Crystal & Space group & Functional & E_form [eV atom⁻¹] \\
\hline
NiHfSrAs₂ & #119 & HSE06 & -0.99 \\
Li₂CsF₃ & #139 & r²SCAN & -3.05 \\
AuYO₂ & #166 & LDA & -2.48 \\
TaBaN₃ & #63 & BEEF-vdW & -0.77 \\